When Ru5Si3 (space group P63/mcm, no. 193) is calculated with DFT-r2SCAN, the number of electrons in occupied 4d states per Ru atom is 7.4, the centre of gravity of the occupied Ru 4d states with respect to the Fermi energy is -3.12 eV, the number of electrons in occupied 3p states per Si atom is 2.6 and the centre of gravity of the occupied Si 3p states with respect to the Fermi energy is -5.03 eV.
We ran DFT-r2SCAN on Sc2FeB6 (space group Pbam, no. 55) and found that its bulk resistivity times mean free path along the axis where the product is largest is 63.1 ×10⁻¹⁶ Ω m².
We ran DFT-r2SCAN on YPt9Sn2 (space group P4/mmm, no. 123) and found that its bulk modulus K is 208 GPa.
We ran DFT-r2SCAN on the 119Sn Mössbauer spectrum of YbSnTeO6 (space group P312) and found that its Sn isomer shift δ (vs. CaSnO3 or SnO2) is 0.27 mm/s, its Sn quadrupole splitting is -0.53 mm/s, its EFG V_zz (Sn) is 6.39 ×10²¹ V/m² and its EFG asymmetry (Sn) is 0.00.
When Pb2EuAl3O8 (space group Pn-3m) is calculated with DFT-r2SCAN, the net magnetic moment μ is 0.43 μB per atom.
When Zn2SnGeP4 (space group I-4, no. 82) is calculated with DFT-r2SCAN, the m_e* is 0.28 m₀.
We ran DFT-r2SCAN on Ca6Pd2Al (space group Immm, no. 71) and found that its net magnetic moment μ is 0.07 μB per atom.
When the 189Os Mössbauer effect in GdCoOsSi2 (space group I-4m2, no. 119) is calculated with DFT-r2SCAN, the δ(Os) relative to the ¹⁸⁹Ir source is -0.28 mm/s.
When LaSeF (space group P-6m2) is calculated with DFT-r2SCAN, the m_e* (∥ ab) is 0.44 m₀ and the electron effective mass along c is 0.39 m₀.
When PbCl2-type YbH2 is calculated with r2SCAN shifted to the HSE06 gap with spin–orbit coupling, the theoretical offset of the absorption onset above the band gap is 0.09 eV, the direct optical absorption onset E_onset at 10 μm⁻¹ is 1.72 eV, the direct-transition absorption coefficient α(589 nm) is 36 per μm and the ideal PCE at 0.5 μm absorber thickness (direct transitions only) is 27.3 %.
We ran r2SCAN with spin–orbit coupling on Ti3O5(SO3) (space group P1, no. 1) and found that its SOC-corrected r2SCAN band gap is 2.45 eV.
We ran DFT-r2SCAN on Sr2Ag6Sn (space group P-3m1, no. 164) and found that its theoretical band-gap energy (incl. SOC) is 0.00 eV.
We ran DFT-r2SCAN on La6Ag5Zn (space group Immm, no. 71) and found that its plasma frequency is 3.80 eV, its √⟨v_F²⟩ is 4.49 ×10⁵ m/s, its resistivity–mean free path product (ρλ) is 16.3 ×10⁻¹⁶ Ω m², its smallest principal plasma frequency is 3.75 eV, its maximum plasma frequency is 3.87 eV and its resistivity scaling figure of merit ρλ for the best axis is 15.9 ×10⁻¹⁶ Ω m².
When Sc2Zr2N3 (space group C2/m) is calculated with DFT-r2SCAN, the number of electrons in occupied 3d states per Sc atom is 1.6, the centre of gravity of the occupied Sc 3d states with respect to the Fermi energy is -2.94 eV, the number of electrons in occupied 4d states per Zr atom is 2.6, the centre of gravity of the occupied Zr 4d states with respect to the Fermi energy is -2.86 eV, the number of electrons in occupied 2p states per N atom is 4.2 and the centre of gravity of the occupied N 2p states with respect to the Fermi energy is -4.45 eV.
We ran r2SCAN with spin–orbit coupling on BaSrF4 (space group P4/mmm, no. 123) and found that its SOC-corrected r2SCAN band gap is 7.13 eV.
We ran DFT-HSE06 on Hg2PBr (space group Pmma, no. 51) and found that its theoretical band-gap energy is 1.93 eV.
We ran DFT-r2SCAN on Mg5Ag (space group Cm, no. 8) and found that its DOS at the Fermi level is 0.30 per eV per atom.
When CoTiWO6 (space group P-31c, no. 163) is calculated with r2SCAN+U, the unsigned on-site spin magnetic moment (Co, w/ SOC) is 2.65 Bohr magnetons.
When C16H10CoN12 (space group C2/m, no. 12) is calculated with DFT-HSE06, the theoretical band-gap energy is 3.92 eV.
When Pt12In3Ge (space group P4/mmm, no. 123) is calculated with DFT-r2SCAN, the DOS at the Fermi level is 0.68 per eV per atom.
When La3Ni2Rh2Si4 (space group Immm) is calculated with DFT-r2SCAN, the wavelength at the reflectance minimum is 550 nm and the reflectivity at the dip is 42 %.
When Ti4CrFe3 (space group P4/mmm, no. 123) is calculated with DFT-r2SCAN, the Ti–Fe nearest-neighbor distance is 2.55 Å and the Ti–Cr nearest-neighbor distance is 2.63 Å.
We ran DFT-r2SCAN on Zr2Nb4Ge3C3 (space group C2/c, no. 15) and found that its average QTAIM atomic volume of Zr is 13.0 Å3, its average QTAIM atomic volume of Nb is 13.4 Å3, its average QTAIM atomic volume of Ge is 21.1 Å3 and its average QTAIM atomic volume of C is 12.3 Å3.
We ran r2SCAN with spin–orbit coupling on CsTlGa2Cl8 (space group R-3, no. 148) and found that its spin splitting of the valence band is 0.00 meV, its valence-band spin-splitting coefficient α is 0.00 eV Å, its conduction band spin-splitting energy is 0.00 meV and its CB spin-splitting coefficient α is 0.00 eV Å.